When wurtzite Al0.75Sc0.25N with Lu on 4.17% of the cation sites (stress-free, one quasi-random Al34Sc12Lu2N48 cell, single domain) is calculated with DFT-PBEsol (remark: the same calculation in r2SCAN+rVV10 missed its lab check), the 33 component of the piezoelectric strain tensor d is 20.1 pm/V, the 31 component of the piezoelectric strain tensor d is -7.5 pm/V, the 15 component of the piezoelectric strain tensor d is -3.0 pm/V and the substrate-clamped piezoelectric response d33,f along c is 11.17 pm/V.